At the LAK level, Cd3 Ga3 O14 Sb1 Si2 [P321] (remark: doubtful: it includes the strain energy of another functional's geometry) shows a formation energy per atom of -2.2 eV/atom.